{"compound": "Ga₂AlPAs₂", "space_group": "I4̄m2, tetragonal", "system": "(100) facet, thickness t = 7.9 Å", "method": "DFT (PBEsol)", "electron affinity [eV]": 4.21}
{"compound": "YGaAlN₃", "space_group": "Cc, monoclinic", "method": "PET-MAD-S 1.6+D3(BJ) (machine-learned potential)", "shear modulus (Hill average) [GPa]": 75.36, "Young's modulus (Hill average) [GPa]": 197.3}
{"compound": "InAlO₃", "space_group": "R3m, rhombohedral", "method": "DFT (PBEsol)", "lattice constant a [Å]": 3.246, "lattice constant c [Å]": 17.96, "density [g/cm³]": 5.768, "mean distance to the nearest neighbour [Å]": 1.939, "shortest distance between two atoms [Å]": 1.874}
{"compound": "Ti₂InN MAX phase", "system": "Zn substitutional on In (ZnIn), doped with 25% zinc", "method": "DFT (PBEsol)", "density of states within about 0.4 eV of the Fermi level [states/eV per atom]": 0.489}